First-principles data

Compound & System & Method & Remark & Result \\
\hline
MeSH adsorbed on Si0.5Ge0.5(100)-(2×1), with one H on each dimer atom & 0.82 intact molecules per nm² & RPBE-D3//r2SCAN+rVV10 & not checked against measurements; one random arrangement of the alloy & adsorption energy, defined as E(adsorbate/surface) − E(surface) − E(free adsorbate) -0.24 eV \\
Al(CH3CH(CH2)CH3)3 adspecies on the (111) surface of Al/Sc-terminated Al3Sc & - & RPBE//rev-vdW-DF2 & the same calculation in rev-vdW-DF2 missed its lab check & energy of adsorption (negative = exothermic) 0.37 eV; formation energy referenced to solid Al and gas-phase CH4 and H2 10.02 eV \\
CO adsorbed on Sc/Si-terminated ScSi(010) (axes c < a < b) & - & optB88-vdW//rev-vdW-DF2 & the same calculation in rev-vdW-DF2 missed its lab check; the program warned about an electronic state & energy of adsorption (negative = exothermic) -1.69 eV; ΔE_form with CH4, H2O and H2 gases as the energy reference 0.94 eV \\
Ti(OiPr)4 adsorbed on bare monoclinic HfO2(-111) & 0.57 intact molecules per nm² & HSE06-D3//r2SCAN+rVV10 & not checked against measurements & adsorption energy, defined as E(adsorbate/surface) − E(surface) − E(free adsorbate) -4.07 eV \\
SiH4/α-quartz SiO2(0001) (9.7 F nm⁻²) & 0.70 intact molecules per nm² & CCSD(T)-corrected RPA+rSE//r2SCAN+rVV10 & not checked against measurements & adsorption energy, defined as E(adsorbate/surface) − E(surface) − E(free adsorbate) -0.14 eV \\
HCOOH adsorbed on TiN(111), with a full layer of O in the places of the next N & coverage 1.08 per nm², intact & r2SCAN+rVV10 & not checked against measurements; an idealized termination; at best metastable, as a reacted form is lower in r2SCAN+rVV10; a bond of the surface opens & adsorption energy, defined as E(adsorbate/surface) − E(surface) − E(free adsorbate) -0.69 eV \\
TaCl5 on a Si(100)-(2×1) slab whose dimers each hold one NH2 and one H, with all NH2 on the same side of the row & 0.85 intact molecules per nm² & r2SCAN+rVV10 & not checked against measurements & adsorption energy, defined as E(adsorbate/surface) − E(surface) − E(free adsorbate) -1.62 eV \\
RuO4 adsorbed on the fluorinated α-Al2O3(0001) surface with a bridging F density of 15.3 nm⁻² & 0.73 intact molecules per nm² & RPA+rSE@PBEsol//r2SCAN+rVV10 & not checked against measurements & adsorption energy, defined as E(adsorbate/surface) − E(surface) − E(free adsorbate) -0.28 eV \\
CH3CCH* on Al/Ni-terminated NiAl(110) & - & rev-vdW-DF2 & this method missed its lab check & energy of adsorption (negative = exothermic) -2.01 eV; E_form using CH4 gas and H2 gas as references 2.83 eV \\
HNEt2 adsorbed on Ru(0001), with a quarter layer of O in hcp hollows (2×2) & coverage 0.99 per nm², intact & rev-vdW-DF2 & not checked against measurements & adsorption energy, defined as E(adsorbate/surface) − E(surface) − E(free adsorbate) -1.45 eV \\
atomic Cl adsorbed on Si-terminated CoSi2(111) precovered with 2.0 Co(Cp) per nm² & surface cell area 1.49 nm² & rev-vdW-DF2 & this method missed its lab check on clean surfaces & energy of adsorption (negative = exothermic) -3.67 eV \\
SiMe3(NEt2) adsorbed on amorphous Si2N2O with 1.7 NH2, 3.4 OH and 3.4 NH per nm² & coverage 0.85 per nm², intact & r2SCAN+rVV10 & not checked against measurements; one small patch, and a learned potential made the glass; the surface is metastable, as it has a lower form & adsorption energy, defined as E(adsorbate/surface) − E(surface) − E(free adsorbate) -0.83 eV \\
atomic H adsorbed on fluorinated monoclinic ZrO2(-111), with 18.0 F per nm² & adsorbate density 0.75 nm^-2 & RPBE-D3//r2SCAN+rVV10 & not checked against measurements; the surface is metastable, as it has a lower form; a bond of the surface opens & adsorption energy, defined as E(adsorbate/surface) − E(surface) − E(free adsorbate) -1.10 eV; adsorption energy referenced to half a gas-phase H2 molecule 1.19 eV \\
SiMe3(NHSiMe3) adsorbed on a free monolayer of MoS2, with one top S in 16 missing & 0.72 intact molecules per nm² & RPBE-D3//r2SCAN+rVV10 & not checked against measurements & adsorption energy, defined as E(adsorbate/surface) − E(surface) − E(free adsorbate) -0.74 eV \\
adsorbed TiF4 on β-Si3N4(0001) with surface densities of 6.0 nm⁻² NH2 and 6.0 nm⁻² NH & 0.67 intact molecules per nm² & r2SCAN+rVV10 & not checked against measurements & adsorption energy, defined as E(adsorbate/surface) − E(surface) − E(free adsorbate) -1.26 eV \\
SiH3CH3 adsorbed on Si-terminated tetragonal MoSi2(112) & - & RPBE//rev-vdW-DF2 & the same calculation in rev-vdW-DF2 missed its lab check & energy of adsorption (negative = exothermic) 0.14 eV; ΔE_form with CH4, SiH4 and H2 gases as the energy reference 0.46 eV \\
AlMe2Cl adsorbed on GaAs(110), with one OH on each top Ga and one H on each top As & 0.74 intact molecules per nm² & ωB97M-V//r2SCAN+rVV10 & not checked against measurements; counts from the monomer, though the vapour can be largely dimers; the surface is metastable, as it has a lower form; at best metastable, as a reacted form is lower in r2SCAN+rVV10 & adsorption energy, defined as E(adsorbate/surface) − E(surface) − E(free adsorbate) -1.93 eV \\
aniline adsorbed on bare rutile TiO2(110) & 0.87 intact molecules per nm² & RPBE-D3//r2SCAN+rVV10 & depends on the slab's thickness & adsorption energy, defined as E(adsorbate/surface) − E(surface) − E(free adsorbate) -1.62 eV \\
Ir(MeCp)(cod) adsorbed on Ir(111) precovered with 0.6 (MeCp) per nm² & 1.61 nm² cell, cod: 1,5-cyclooctadiene & optB88-vdW//rev-vdW-DF2 & the same calculation in rev-vdW-DF2 missed its lab check on clean surfaces & energy of adsorption (negative = exothermic) -1.36 eV \\
MoF5 adsorbed on Mo(110) precovered with 7.1 F per nm² & 1.12 nm² cell & RPBE//rev-vdW-DF2 & the same calculation in rev-vdW-DF2 missed its lab check on clean surfaces; the layer rearranges into a higher form than its reference, and a lower one may exist; it may split as it lands & energy of adsorption (negative = exothermic) -1.52 eV \\
SiCl4 adsorbed on bare zinc-blende ZnS(110) & 0.82 intact molecules per nm² & RPBE-D3//r2SCAN+rVV10 & the same calculation in r2SCAN+rVV10 missed its lab check; at best metastable, as a reacted form is lower in r2SCAN+rVV10 & adsorption energy, defined as E(adsorbate/surface) − E(surface) − E(free adsorbate) -0.41 eV \\
H2S/hydroxylated wz-ZnO(0001) with a bridging OH coverage of 5.6 nm⁻² & 0.92 intact molecules per nm² & RPBE-D3//r2SCAN+rVV10 & not checked against measurements; the slab has an unscreened polarization field; at best metastable, as a reacted form is lower in r2SCAN+rVV10; a bond of the surface opens & adsorption energy, defined as E(adsorbate/surface) − E(surface) − E(free adsorbate) -0.60 eV \\
SiH3(NiPr2) adsorbed on the bare (111) facet of Pt & 0.94 intact molecules per nm² & r2SCAN+rVV10 & this method missed its lab check; at best metastable, as a reacted form is lower in r2SCAN+rVV10 & adsorption energy, defined as E(adsorbate/surface) − E(surface) − E(free adsorbate) -1.03 eV \\
HF on a Ge(100)-(2×1) slab whose dimers each hold one OH and one H, with all OH on the same side of the row & 0.78 intact molecules per nm² & HSE06-D3//r2SCAN+rVV10 & not checked against measurements & adsorption energy, defined as E(adsorbate/surface) − E(surface) − E(free adsorbate) -0.75 eV \\